crystal  symmetry  functional  B0 [GPa]
Pb2SnNb3O9  Cmmm  MACE-MPA-0 (machine-learned potential)  183
TiCu6Al  Pmm2  PET-OMat-S (machine-learned potential)  138
ZrIn3  I4/mmm  r2SCAN  85
Zn2ScPd3  P4/mmm  BEEF-vdW  113
Au3Sn4  R-3m  SevenNet-l3i5 (machine-learned potential)  59
MgZnMo2O8  P2  PBEsol  145
hafnium sesquioxide (Hf2O3)  C2/m  r2SCAN  161
TaCo5  C2/m  r2SCAN  206